1. clean Ge(100)-p(2×2) buckled-dimer surface after addition of 4.7 HCl per nm², recoil ejection of Cl from the surface, single trajectory, topmost Cl bonded to 1 surface Ge atom and given 4.224 eV of kinetic energy along the outward normal, 1.28 nm² supercell, T = 0 K: r2SCAN molecular dynamics greatest force pulling the Cl back 2.32 eV/Å, rise of the Cl at the greatest force 0.59 Å, angle of its flight from the normal (as the Cl comes clear) 14 degrees, kinetic energy of its lateral motion (as the Cl comes clear) 0.03 eV, kinetic energy of the slab (as the Cl comes clear) 0.23 eV, largest displacement in the slab (as the Cl comes clear) 0.85 Å